At the PBEsol level, oxygen-deficient Al-doped rutile TiO<sub>2</sub> (2 Ti-site Al and 1 O vacancy in 8 f.u.) (coherent (110) epitaxy on SnO<sub>2</sub>, most stable of the configurations tested, P1, ideal rutile setting with a ≤ b, single-domain state at 0 K, strain held fixed) (remark: the same calculation in r2SCAN+rVV10 missed its lab check; the cell is polar, so this may be a frozen ferroelectric's response; r2SCAN+rVV10 missed a lab check of how strain shifts anatase's soft mode; undoped rutile TiO2 comes out much too soft) shows a polarization induced by 1 MV/cm (normal to the film, in the softer sense) of 5.16 μC/cm² and an energy density stored at 1 MV/cm (normal to the film, in the softer sense) of 2.54 J/cm³.

According to r2SCAN+rVV10 with PBEsol's Born charges and ε∞, perovskite SrTiO<sub>3</sub> with 4 Sr replaced by Ba in a supercell of 8 formula units (one quasi-random cell, (001) film at -1% biaxial strain, space group P42mc, pseudocubic axes a ≤ b, single domain at 0 K and fixed strain) (remark: this method missed its lab check; for one orientation of the dopants; the cell is polar, so this may be a frozen ferroelectric's response; r2SCAN+rVV10 missed a lab check of how strain shifts anatase's soft mode; omits the quantum motion that keeps real SrTiO3 non-polar) has a polarization induced by 1 MV/cm (normal to the film, in the softer sense) of 3.61 μC/cm² and an energy density stored at 1 MV/cm (normal to the film, in the softer sense) of 1.78 J/cm³.